DFT results

Formula; System; Method; Remark; QCC C_Q for In-115 [MHz]
amorphous InGaZnO4; "In atom (bonded to 5 O; 3.20 Å from the defect) at an O vacancy (charge 0; the missing O was bonded to 2 Ga and 1 Zn; nearest metals In at 2.1 Å, Zn at 2.1 Å, Ga at 2.2 Å, Ga at 2.9 Å and In at 3.2 Å)"; HSE06 on r2SCAN geometries; "such values missed their lab check, which had only other elements; a learned potential made the glass"; 165